According to revPBE, K5PS4Cl2 (#38) (remark: doubtful) has a hole mass (harmonic mean over directions) of 2.632 m_e.
At the GFN1-xTB (tight binding) level, ordered WSe1.75S0.25 (#8) (-3% isotropic strain within the (001) plane) shows a hole mass (harmonic mean over directions) of 0.638 m_e, an energy relative to the unstrained cell of 16.56 meV/atom and a mean in-plane stress, positive in tension of -5.316 GPa.
According to GGA-PBE, Mg3Zn4S2Se5 (R3m) (+1.12% shear strain between [1-100] and [0001]) has a hole mass (harmonic mean over directions) of 0.390 m_e, an energy relative to the unstrained cell of 0.175 meV/atom and a shear stress of 0.211 GPa.
According to DFT-LDA, YGaO3 (C2/m) (remark: doubtful) has a hole mass (harmonic mean over directions) of 1.860 m_e.
At the GGA-PBE level, ordered Hf0.25Ti0.75O2 (#65) (+3% isotropic strain within the (010) plane) shows a hole mass (harmonic mean over directions) of 2.553 m_e, an energy relative to the unstrained cell of 32.58 meV/atom and a mean in-plane stress, positive in tension of 14.93 GPa.
According to GGA-PBE, ScSi2NbO8 (I-4m2) has a hole mass (harmonic mean over directions) of 2.569 m_e.
According to GGA-PBEsol, SnSrTi2O6 (Amm2) has a hole mass (harmonic mean over directions) of 1.570 m_e.
According to revTPSS, Pb2SnTiO6 (#123) has a hole mass (harmonic mean over directions) of 0.453 m_e.
At the DFT-LDA level, Sr2ZrTiO6 (#38) (remark: doubtful) shows a hole mass (harmonic mean over directions) of 1.357 m_e.
At the GGA-PBE level, CaTiO3 (calcium titanium trioxide) (#221) (using the CaSnO3 cell parameters) (remark: doubtful) shows a hole mass (harmonic mean over directions) of 1.299 m_e.
At the PBE+D3(BJ) level, Cs2SnGeI6 (P4/m) (remark: doubtful: the gap is so narrow that the bands may be inverted) shows a hole mass (harmonic mean over directions) of 0.044 m_e.
According to GGA-PBEsol, ordered Ga0.5Al0.5P (#160) (under +1.2% shear between [0001] and [1-100]) has a hole mass (harmonic mean over directions) of 0.284 m_e, an energy relative to the unstrained cell of 0.361 meV/atom and a shear stress of 0.468 GPa.
At the GGA-PBEsol level, In2GaAlSe6 (#8) shows a hole mass (harmonic mean over directions) of 0.566 m_e.
At the GGA-PBE level, NaBiSn2O6 (#12) shows a hole mass (harmonic mean over directions) of 3.229 m_e.
At the GGA-PBE level, CaAl2ZrO6 (#123) (using the SrAl2ZrO6 cell parameters) shows a hole mass (harmonic mean over directions) of 0.789 m_e.
Measurements on unstrained Se (trigonal, P3121) find a hole mass of 1.4 m_e (density-of-states). At the PBE+D3(BJ) level, gray selenium (Se) (under +4.5% shear between [1-100] and [0001]) shows a hole mass (harmonic mean over directions) of 0.194 m_e, an energy relative to the unstrained cell of 5.585 meV/atom and a shear stress of 1.601 GPa.
According to PBE+D3(BJ), KNa7B4O10 (P1) (remark: doubtful) has a hole mass (harmonic mean over directions) of 5.665 m_e.
According to GGA-PBEsol, Sn2Zn2S3Se (P3m1) has a hole mass (harmonic mean over directions) of 0.500 m_e.
According to GGA-PBE, ZrSi3O8 (#42) (uniaxial [001] strain of -2%) (remark: doubtful) has a hole mass (harmonic mean over directions) of 2.027 m_e.
At the DFT-LDA level, Hf3SnO8 (#215) (at 5 gigapascals) shows a hole mass (harmonic mean over directions) of 1.524 m_e.
At the r²SCAN level, Sn2ScTaO6 (Fm-3m) (at 10 GPa) shows a hole mass (harmonic mean over directions) of 0.385 m_e.
According to DFT-LDA, theta-aluminum(III) oxide (uniaxial [010] strain of +0.8%) has a hole mass (harmonic mean over directions) of 4.088 m_e, an energy relative to the unstrained cell of 0.589 meV/atom and a uniaxial stress, positive in tension of 2.817 GPa.
At the DFT-LDA level, ordered In0.5Al0.5Sb (#156) (-1.5% (0001) biaxial strain, out-of-plane dimension fixed) shows a hole mass (harmonic mean over directions) of 0.093 m_e.
According to PBE+D3, a two-dimensional (2D) nanosheet of TeI (tellurium(I) iodide) (+0.75% in-plane biaxial strain) has a hole mass (harmonic mean over directions) of 1.117 m_e.
At the GGA-PBE level, Na4SbTaAs4 (I222) (remark: doubtful) shows a hole mass (harmonic mean over directions) of 0.837 m_e.
At the DFT-LDA level, SnC (tin monocarbide) (#186) (+3% isotropic strain within the (0001) plane) shows a hole mass (harmonic mean over directions) of 0.176 m_e.
At the PBEsol+D3(BJ) level, CdZnSSe (#156) (-0.75% isotropic strain within the (0001) plane) shows a hole mass (harmonic mean over directions) of 0.287 m_e.
At the r²SCAN+D3(BJ) level, Y2ReO5 (P4/n) shows a hole mass (harmonic mean over directions) of 1.766 m_e.
According to GGA-PBE, ordered CdSe0.5S0.5 (#31) (remark: doubtful) has a hole mass (harmonic mean over directions) of 0.221 m_e.
At the r²SCAN+rVV10 level, ZrPtS2Se2 (Pm) shows a hole mass (harmonic mean over directions) of 0.696 m_e.
According to GGA-PBEsol, ScInAl2O6 (P-3m1) has a hole mass (harmonic mean over directions) of 1.553 m_e.
According to LAK, ordered Mg0.5Zn0.5Se (#8) (+1.6% (100) biaxial strain, out-of-plane dimension fixed) has a hole mass (harmonic mean over directions) of 0.498 m_e.